Ag2MgBaAs2O8 (space group P-3, No. 147) (on the lattice of BaMgAg2V2O8) was studied in HSE, where its calculated VBM–CBM gap equals 3.60 eV.
Ag8SF6 (space group R-3, No. 148) was studied in HSE, where its calculated VBM–CBM gap equals 1.13 eV.
IrGa6TeSe (space group P-62c, No. 190) was studied in r²SCAN, where its atomic volume equals 20.1 Å^3/atom.
Ru2Mo3 (space group R-3m, No. 166) was studied in GGA-PBEsol, where its mean density of states in a window of roughly ±0.2 eV centred on E_F equals 0.844 states/eV per atom.